First-principles data

Task: estimate the r2SCAN+rVV10 result for the band of the antisymmetric deformation of CH3 bonded to N (the lower in wavenumber of 2 such; 2 modes per cell) at the reacting site after the step Hf(NMe2)4 → Hf(NMe2)3* + NMe2* on bare Ru(0001) (1.0 nm² cell) (remark: such values missed their lab check in r2SCAN+rVV10; the product may have lower forms).
Answer: intensity-weighted harmonic frequency ΣI_iω_i/ΣI_i 1390 cm-1 and harmonic wavenumber after deuteration (H → D) 999 cm-1

Q: What does DFT (r2SCAN) give for the (001) surface of MoSi2 (space group I4/mmm) (C11b structure, 15.6 Å slab, relaxed in the 1×1 cell, cut between atomic planes 1.33 Å apart, with Si outermost on both sides, for the Si atom 2.49 Å below the outermost atom)?
A: The outward displacement from the ideal bulk position is -0.02 angstrom, the in-plane shift Δr∥ from the bulk lattice site is 0.00 angstrom, the Bader charge is -0.03 e and the shortest Si-Si interatomic distance is 2.486 angstrom.

Task: estimate the RPBE//rev-vdW-DF2 result for the elementary step SiH4* → SiH3* + H* on Cl-covered Rh(111) with 4.0 preadsorbed Cl atoms per nm² (supercell area of 1.01 nm²) (remark: an adsorbed state may be short-lived; no saddle was found on the path; further bonds break past the saddle).
Answer: peak energy of the proposed pathway relative to the adsorbed products at infinite separation 1.53 eV

Q: What does DFT (LDA) give for B1 MgO with 4 substitutional Be on the Mg sublattice per 16-formula-unit supercell (disorder represented by one quasirandom cell (P1), (001) film with both in-plane strains at -2%) (remark: not checked against measurements)?
A: The energy of the strained cell relative to the stress-free cell is 12.7 meV per formula unit and the average in-plane stress (tensile positive) is -6.0 GPa.

Q: What does rev-vdW-DF2 give for the dissociation of adsorbed CH3OH into adsorbed CH2OH and adsorbed H on the Si-terminated (021) surface of C49-TiSi2 (indexed with a < c < b) (remark: not checked against measurements)?
A: The energy change of the surface reaction, each species adsorbed on its own is -0.61 eV.

Q: What does DFT (r2SCAN) give for the Si_Hf defect in o-HfO2 (space group #29) (remark: this charge state isn't settled)?
A: The Bader charge of the Si atom in charge state +4 is 3.31 e, the Bader charge of the Si atom in charge state +2 is 3.30 e and the Bader charge of the Si atom in charge state +1 is 3.30 e.

Task: estimate the DD-PBE0 on HSE06 geometries result for the V_In defect in zinc-blende InP (charge -1, spin 1, about C2v symmetry, nucleus: In with 4 P at 2.53 to 2.59 Å, 4.86 Å from the atom with the most spin, mean of 4 alike) (remark: a lower, rearranged state exists; the ground state is unsure).
Answer: spin density integrated over the atom's Voronoi cell 0.008 electrons

Q: What does DFT (PBEsol) give for (Mg, Ta)-codoped w-AlN with Mg on 25% and Ta on 12.5% of cation sites (film orientation (0001), -1% biaxial strain, Al30Mg12Ta6N48 simulation cell, one quasi-random structure) (remark: the same calculation in r2SCAN+rVV10 missed its lab check)?
A: The high-frequency dielectric constant perpendicular to the c axis is 5.19 and the out-of-plane optical dielectric constant (parallel to c) is 5.61.